Simulation summary

According to DFT-HSE06, rhombohedral TiSn3S7Se (space group R3m) (+2% [0001] uniaxial strain, lateral dimensions fixed) has a mean electron effective mass of 0.51 electron masses.